Computed values

According to r2SCAN+rVV10, corrected for spin-orbit coupling, YbAl2 in Fd-3m has an energy of formation of -0.5 eV/atom.